Simulation summary

Formula; System; Theory; Remark; Result
the reaction Ti(NH2)F4* → Ti(NH)F4* + H* on N/Ti-terminated TiN(100); -; harmonic transition-state theory on rev-vdW-DF2; this method missed its lab check on barriers; "log10 of the forward rate constant in s⁻¹ (200 °C) 0.5; log10 of the forward rate constant in s⁻¹ (300 °C) 2.7; log10 of the forward rate constant in s⁻¹ (400 °C) 4.2; log10 of the backward rate constant in s⁻¹ (300 °C, per site at unit coverages) 8.4"
reaction Ir(acac)* + H* → Ir* + Hacac* on Ir(211); Hacac: acetylacetone (enol), acac: acetylacetonate; harmonic transition-state theory on r2SCAN+rVV10//rev-vdW-DF2; "the same calculation in rev-vdW-DF2 missed its lab check on barriers; a much lower path may exist; DFT didn't follow the whole path"; "log10 of the forward rate constant in s⁻¹ (200 °C, per site at unit coverages) -1.4; log10 of the forward rate constant in s⁻¹ (300 °C, per site at unit coverages) 1.2; log10 of the forward rate constant in s⁻¹ (400 °C, per site at unit coverages) 3.0; log10 of the backward rate constant in s⁻¹ (300 °C, per site at unit coverages) 7.3"
the reaction Mo(Cp)* + O* → Mo* + cyclo[CH(O)CHCHCHCH]* on Mo(321); -; harmonic transition-state theory on RPBE//rev-vdW-DF2; only an estimate, as no saddle converged; "log10 of the forward rate constant in s⁻¹ (200 °C, per site at unit coverages) -10.8; log10 of the forward rate constant in s⁻¹ (300 °C, per site at unit coverages) -6.5; log10 of the forward rate constant in s⁻¹ (400 °C, per site at unit coverages) -3.4; log10 of the backward rate constant in s⁻¹ (300 °C, per site at unit coverages) 6.9"
the reaction CH2CH* → CH2C* + H* on Ru(10-11); -; harmonic transition-state theory on rev-vdW-DF2; this method missed its lab check on barriers; "log10 of the forward rate constant in s⁻¹ (200 °C) 12.2; log10 of the forward rate constant in s⁻¹ (300 °C) 12.4; log10 of the forward rate constant in s⁻¹ (400 °C) 12.5; log10 of the backward rate constant in s⁻¹ (300 °C, per site at unit coverages) 5.9"
*SiH2F2 → *SiH2F + *F on TaSi2(10-12) (Si-terminated); -; harmonic transition-state theory on optB88-vdW//rev-vdW-DF2; the same calculation in rev-vdW-DF2 missed its lab check on barriers; "log10 of the forward rate constant in s⁻¹ (200 °C) 6.2; log10 of the forward rate constant in s⁻¹ (300 °C) 7.4; log10 of the forward rate constant in s⁻¹ (400 °C) 8.2; log10 of the backward rate constant in s⁻¹ (300 °C, per site at unit coverages) 6.7; log10 of the reaction probability per collision from the gas (300 °C) -4.1"
decomposition of chemisorbed or physisorbed SiCl2CH3 to surface-bound SiClCH3 and Cl on Ni/Si-terminated NiSi(111); -; harmonic transition-state theory on rev-vdW-DF2; this method missed its lab check on barriers; "log10 of the forward rate constant in s⁻¹ (200 °C) 10.4; log10 of the forward rate constant in s⁻¹ (300 °C) 10.8; log10 of the forward rate constant in s⁻¹ (400 °C) 11.1; log10 of the backward rate constant in s⁻¹ (300 °C, per site at unit coverages) 6.1"
the reaction SiF3I* → SiF3* + I* on Si-terminated C54-TiSi2(111); -; harmonic transition-state theory on RPBE//rev-vdW-DF2; the reactant is unbound in this method, so this means little; "log10 of the forward rate constant in s⁻¹ (200 °C) 7.5; log10 of the forward rate constant in s⁻¹ (300 °C) 8.4; log10 of the forward rate constant in s⁻¹ (400 °C) 9.0"
reaction Al(N(CH3)2)(dmap)* → Al(dmap)* + N(CH3)2* on Al/Ni-terminated NiAl(110); dmap: 1-dimethylamino-2-propoxide; harmonic transition-state theory on rev-vdW-DF2; this method missed its lab check on barriers; "log10 of the forward rate constant in s⁻¹ (200 °C) 2.6; log10 of the forward rate constant in s⁻¹ (300 °C) 4.5; log10 of the forward rate constant in s⁻¹ (400 °C) 5.8; log10 of the backward rate constant in s⁻¹ (300 °C, per site at unit coverages) 11.0"
elementary step CH2CHCCH* + O* → CHCHCCH* + OH* on Rh(211); -; harmonic transition-state theory on rev-vdW-DF2; this method missed its lab check on barriers; "log10 of the forward rate constant in s⁻¹ (200 °C, per site at unit coverages) 0.6; log10 of the forward rate constant in s⁻¹ (300 °C, per site at unit coverages) 2.7; log10 of the forward rate constant in s⁻¹ (400 °C, per site at unit coverages) 4.2; log10 of the backward rate constant in s⁻¹ (300 °C, per site at unit coverages) 0.9"
the reaction Ta(NH)Cl* → Ta(NH)* + Cl* on N-terminated ε-TaN(10-11); -; harmonic transition-state theory on RPBE//rev-vdW-DF2; -; "log10 of the forward rate constant in s⁻¹ (200 °C) 3.2; log10 of the forward rate constant in s⁻¹ (300 °C) 4.8; log10 of the forward rate constant in s⁻¹ (400 °C) 5.9; log10 of the backward rate constant in s⁻¹ (300 °C, per site at unit coverages) 10.0"
dissociation of CCCCC* into CCCC* and C* on Ni-terminated δ-Ni2Si(100) (lattice parameters b < a < c); -; harmonic transition-state theory on RPBE//rev-vdW-DF2; -; "log10 of the forward rate constant in s⁻¹ (200 °C) -2.5; log10 of the forward rate constant in s⁻¹ (300 °C) 0.2; log10 of the forward rate constant in s⁻¹ (400 °C) 2.1; log10 of the backward rate constant in s⁻¹ (300 °C, per site at unit coverages) 5.5"
reaction of adsorbed RuH2(PF3)4 with adsorbed H to form adsorbed RuH(PF3)4 and adsorbed H2 on the (110) surface of CsCl-structured RuSi terminated by both Ru and Si; -; harmonic transition-state theory on r2SCAN+rVV10//rev-vdW-DF2; "the same calculation in rev-vdW-DF2 missed its lab check on barriers; only an estimate, as no saddle converged"; "log10 of the forward rate constant in s⁻¹ (200 °C, per site at unit coverages) 8.7; log10 of the forward rate constant in s⁻¹ (300 °C, per site at unit coverages) 9.4; log10 of the forward rate constant in s⁻¹ (400 °C, per site at unit coverages) 9.9; log10 of the backward rate constant in s⁻¹ (300 °C, per site at unit coverages) 9.3"